Simulation summary

PBEsol predicts that a neutral Cd interstitial in Cd2OS (P3m1) (36-atom cell, from the pure elements) (remark: doubtful) has an E_form of 1.00 eV.
r2SCAN predicts that a neutral C-site vacancy (V_C) in GeSi4C (Imm2, orthorhombic) (relative to the pure elements, supercell of 30 atoms) has an E_form of 1.49 eV.
r²SCAN+SOC predicts that a neutral Pd-site vacancy (V_Pd) (next to 2 Al, 6 Au and 5 Pd) in Pd6Au5Al (Immm, orthorhombic) (relative to the pure elements, supercell of 24 atoms) (remark: doubtful: it includes the strain energy of another functional's geometry) has an E_form of 1.21 eV.
AM05 predicts that a neutral Fe-site vacancy (V_Fe) (site 2 of 3) in Hf6Fe5Ni (Immm, orthorhombic) (relative to the pure elements, supercell of 24 atoms) (remark: doubtful: it includes the strain energy of another functional's geometry) has an E_form of 1.32 eV.
LDA predicts that a neutral Se-site vacancy (V_Se) (next to 4 Hg) in Cd3Hg3S4Se2 (P3m1, trigonal) (relative to the pure elements, supercell of 36 atoms) (remark: doubtful: it includes the strain energy of another functional's geometry) has an E_form of 3.57 eV.
SevenNet-0 (machine-learned potential) gives a neutral Sc-site vacancy (V_Sc) (5-fold site) in Sc8As3PTe3 (R-3m, rhombohedral) (relative to the pure elements, supercell of 30 atoms) an E_form of 1.59 eV.
LDA predicts that neutral interstitial Sn (Sn_i) in SnGe5 (P-3m1, trigonal) (36-atom supercell, Sn-rich conditions) (remark: doubtful: it includes the strain energy of another functional's geometry) has an E_form of 1.95 eV.
PBEsol gives a neutral N-on-C antisite in Hf3CN2 (P-1) (24-atom cell, from the pure elements) an E_form of -1.69 eV.